DFT results

1. thallium holmium tungsten oxide (TlHoW2O8) [C2/c, no. 15], neutral Tl vacancy: r2SCAN (remark: 4f moments left out) net magnetic moment of the vacancy supercell relative to the pristine supercell 0.00 μ_B
2. osmium boride (Os2B3) [Imm2, no. 44]: r2SCAN ρ_calc 14.57 g cm⁻³, decomposition energy (negative if stable) 529 meV per atom, cohesive energy 6.71 eV atom⁻¹, electronic DOS g(E_F) 0.39 per eV per atom [experiment: Os2B3 (hexagonal, P63/mmc): density 14.48 g/cm³ (theoretical density)]
3. hafnium titanate (HfTiO4) [I41md, no. 109]: r2SCAN magnetic moment 0.0 μB per atom
4. chalcopyrite cadmium germanium phosphide: r2SCAN ρ_calc 4.57 g cm⁻³, decomposition energy (negative if stable) -18 meV per atom, cohesive energy 3.10 eV atom⁻¹ [experiment: density 4.48 g/cm³ (chalcopyrite)]
5. intermetallic ReAg6Al2 [I4/mmm, no. 139], (001) slab: PBEsol vacuum work function 4.2 eV
6. Pr7O8Te2 [P-4m2, no. 115]: r²SCAN+D4 average volume per atom 21 Å3/atom
7. Nb20ScGdLi2O32 [P1, no. 1]: r2SCAN modulus of rigidity 49 GPa, elastic modulus 126 GPa
8. Ti2AuC [P-3m1]: r2SCAN B_0 152 GPa
9. Fe3O4 [R-3m], (001) surface: r²SCAN+U+rVV10 ionisation energy 4.4 eV
10. lead hafnium oxide (Pb3HfO8) [P2, no. 3]: r²SCAN+rVV10 modulus of rigidity 53 GPa, elastic modulus 141 GPa
11. beryllium zirconium nitride (Be4ZrN4) [I422, no. 97]: r2SCAN magnetic moment 0.0 μB per atom
12. sodium gallium titanium oxide (NaGaTi2O6) [Cmcm, no. 63]: r²SCAN+rVV10 average volume per atom 12 Å3/atom